With r²SCAN, we obtain for Li2O5Sc2Sr3Te2 in #139 a formation energy of -2.79 eV/atom.
Calculations on AsPt6Si2 in #139 with r²SCAN yield a formation energy of -0.57 eV/atom.
With r²SCAN, we obtain for O24SiSr8Ti7 in #83 a formation energy of -3.40 eV/atom.
With r²SCAN, we obtain for CuNi3 in #139 a formation energy of 0.04 eV/atom.
Calculations on SeSn2Te2 in #12 with r2SCAN+rVV10 yield a formation energy of -0.28 eV/atom.
Calculations on Cd2InO6Sb in #146 with r²SCAN yield a formation energy of -1.57 eV/atom.
Calculations on Ba4F17Y3 in #148 with r²SCAN yield a formation energy of -4.37 eV/atom.
With r²SCAN, we obtain for Co4Pt5 in #139 a formation energy of -0.10 eV/atom.
With r²SCAN, we obtain for BBi18In5Zr30 in #162 a formation energy of -0.48 eV/atom.
With r²SCAN, we obtain for AuNTaTi in #164 a formation energy of -0.99 eV/atom.
With r2SCAN+rVV10, we obtain for SnTe3 in #123 a formation energy of -0.09 eV/atom.
With r²SCAN, we obtain for Al3Cu3Ni2 in #224 a formation energy of -0.36 eV/atom.
With r2SCAN+rVV10, we obtain for CaHfS3 in #62 a formation energy of -2.06 eV/atom.
With r²SCAN, we obtain for BO3Ru in #167 a formation energy of -1.75 eV/atom.
Calculations on K6Nb5O18Ta in #6 with r²SCAN yield a formation energy of -2.80 eV/atom.
With r²SCAN, we obtain for Ge2HfNaOTaV2 in #129 a formation energy of -0.99 eV/atom.